Computed values

- Ga₆As₄BiSb (space group #31), m/n superlattice, m = 2, n = 2: DFT (PBE) density 5.517 g/cm³, mean distance to the nearest neighbour 2.548 Å, lattice constant a 4.207 Å, lattice constant b 8.427 Å, lattice constant c 17.81 Å, mean distance from Bi to its 4 nearest neighbours 2.711 Å
- AlGaAs2 (space group P3m1), 3 + 3 superlattice: DFT (PBEsol) density 4.452 g/cm³, mean distance to the nearest neighbour 2.460 Å, lattice constant a 4.010 Å, lattice constant c 19.81 Å, mean distance from Ga to its 4 nearest neighbours 2.464 Å, mean distance from Al to its 4 nearest neighbours 2.461 Å
- ordered In₀.₅Ga₀.₅AlO₃ (space group #6), m/n superlattice, m = 2, n = 2: DFT (PBEsol) density 5.177 g/cm³, mean distance to the nearest neighbour 1.866 Å, lattice constant a 5.982 Å, lattice constant b 3.047 Å, lattice constant c 12.14 Å, β of the conventional cell 104.1 °
- ScGaO3 (space group P63/mmc): DFT (LDA) density 5.050 g/cm³, mean distance to the nearest neighbour 1.950 Å, lattice constant a 3.261 Å, lattice constant c 11.62 Å, mean distance from Sc to its 6 nearest neighbours 2.118 Å
- Pb2CSn (space group P3m1): DFT (r2SCAN) density 8.696 g/cm³, mean distance to the nearest neighbour 2.436 Å, lattice constant a 3.613 Å, lattice constant c 9.209 Å, mean distance from C to its 4 nearest neighbours 2.246 Å
- HfZrSO (space group #156), m/n superlattice, m = 1, n = 1: DFT (PBEsol) density 9.212 g/cm³, mean distance to the nearest neighbour 2.414 Å, lattice constant a 3.180 Å, lattice constant c 6.540 Å, mean distance from Zr to its 6 nearest neighbours 2.476 Å, mean distance from Hf to its 6 nearest neighbours 2.444 Å
- KCuCdS₂ (space group #119): DFT (PBEsol) density 4.323 g/cm³, mean distance to the nearest neighbour 2.684 Å, lattice constant a 3.998 Å, lattice constant c 13.42 Å, mean distance from Cd to its 4 nearest neighbours 2.513 Å
- ordered ZrSnS₂Se₀.₅Te₁.₅ (space group #8), m/n superlattice, m = 1, n = 1: DFT (PBEsol) density 5.103 g/cm³, mean distance to the nearest neighbour 2.669 Å, lattice constant a 13.04 Å, lattice constant b 8.326 Å, lattice constant c 7.220 Å, β of the conventional cell 123.0 °
- YAl₂N₃ (space group #164): DFT (PBEsol) density 4.980 g/cm³, mean distance to the nearest neighbour 2.138 Å, lattice constant a 3.081 Å, lattice constant c 7.497 Å, mean distance from Al to its 6 nearest neighbours 2.110 Å
- Ba2NbTiO6 (space group P4/mmm): DFT (PBEsol) density 6.457 g/cm³, mean distance to the nearest neighbour 2.174 Å, lattice constant a 4.038 Å, lattice constant c 8.066 Å, mean distance from Ba to its 12 nearest neighbours 2.855 Å
- AlVS₄ (space group #10): PBE+D3(BJ) density 3.316 g/cm³, mean distance to the nearest neighbour 2.342 Å, lattice constant a 5.436 Å, lattice constant b 3.242 Å, lattice constant c 5.859 Å, β of the conventional cell 90.27 °
- NbWS4 (space group P-6m2): PBE+D3(BJ) density 6.229 g/cm³, mean distance to the nearest neighbour 2.435 Å, lattice constant a 3.225 Å, lattice constant c 11.99 Å, mean distance from S to its 3 nearest neighbours 2.435 Å
- TaInSeS (space group #25), m/n superlattice, m = 3, n = 3: DFT (PBEsol) density 7.758 g/cm³, mean distance to the nearest neighbour 2.596 Å, lattice constant a 9.029 Å, lattice constant b 10.04 Å, lattice constant c 5.764 Å, mean distance from S to its 3 nearest neighbours 2.457 Å
- ordered Si₀.₅Sn₀.₂₅Ge₀.₂₅ (space group #25), m/n superlattice, m = 2, n = 2: DFT (PBEsol) density 4.289 g/cm³, mean distance to the nearest neighbour 2.421 Å, lattice constant a 4.055 Å, lattice constant b 6.695 Å, lattice constant c 14.12 Å, mean distance from Ge to its 4 nearest neighbours 2.457 Å
- TiMo₂RuC₂ (space group #44): DFT (r2SCAN) density 8.325 g/cm³, mean distance to the nearest neighbour 2.046 Å, lattice constant a 4.236 Å, lattice constant b 4.265 Å, lattice constant c 8.058 Å, mean distance from C to its 6 nearest neighbours 2.102 Å
- Mo2S3Se (space group P3m1): PBE+D3(BJ) density 5.694 g/cm³, mean distance to the nearest neighbour 2.421 Å, lattice constant a 3.179 Å, lattice constant c 12.23 Å, mean distance from Mo to its 6 nearest neighbours 2.432 Å
- SnPbS2 (space group Pmn21), 2 + 2 superlattice: rev-vdW-DF2 density 6.337 g/cm³, mean distance to the nearest neighbour 2.695 Å, lattice constant a 4.124 Å, lattice constant b 11.60 Å, lattice constant c 4.273 Å, mean distance from Sn to its 3 nearest neighbours 2.691 Å [experimental value: SnPbS2 (teallite, Pnma): density = 6.4 g/cm³]
- ordered Al₀.₂₅In₀.₅Ga₀.₂₅N (space group #8), m/n superlattice, m = 1, n = 1: DFT (PBE) density 5.886 g/cm³, mean distance to the nearest neighbour 1.993 Å, lattice constant a 12.37 Å, lattice constant b 3.360 Å, lattice constant c 5.869 Å, β of the conventional cell 117.9 °
- ordered PtS₀.₇₅SeTe₀.₂₅ (space group #156): PBE+D3(BJ) density 9.239 g/cm³, mean distance to the nearest neighbour 2.522 Å, lattice constant a 3.554 Å, lattice constant c 21.69 Å, mean distance from Pt to its 6 nearest neighbours 2.538 Å
- Pb₄MnFeSe₄Te₂ (space group #156), m/n superlattice, m = 1, n = 1: DFT (PBEsol) density 8.038 g/cm³, mean distance to the nearest neighbour 2.878 Å, lattice constant a 4.154 Å, lattice constant c 20.88 Å, mean distance from Mn to its 6 nearest neighbours 2.799 Å, mean distance from Fe to its 6 nearest neighbours 2.743 Å
- V₆NiSi (space group #115), m/n superlattice, m = 2, n = 2: DFT (PBEsol) density 6.517 g/cm³, mean distance to the nearest neighbour 2.367 Å, lattice constant a 4.638 Å, lattice constant c 9.295 Å, mean distance from Ni to its 12 nearest neighbours 2.587 Å, mean distance from Si to its 12 nearest neighbours 2.602 Å
- K₂CdPbPSb (space group #6), m/n superlattice, m = 1, n = 1: DFT (PBE) density 4.221 g/cm³, mean distance to the nearest neighbour 2.961 Å, lattice constant a 7.954 Å, lattice constant b 4.596 Å, lattice constant c 11.85 Å, β of the conventional cell 90.00 °
- HfCo₂Ge (space group #123): DFT (PBEsol) density 11.42 g/cm³, mean distance to the nearest neighbour 2.575 Å, lattice constant a 3.119 Å, lattice constant c 5.519 Å, mean distance from Ge to its 8 nearest neighbours 2.547 Å
- Li₂CuHgSb₂ (space group #156), m/n superlattice, m = 1, n = 1: DFT (PBEsol) density 7.118 g/cm³, mean distance to the nearest neighbour 2.698 Å, lattice constant a 4.386 Å, lattice constant c 7.305 Å, mean distance from Hg to its 7 nearest neighbours 2.835 Å, mean distance from Cu to its 7 nearest neighbours 2.655 Å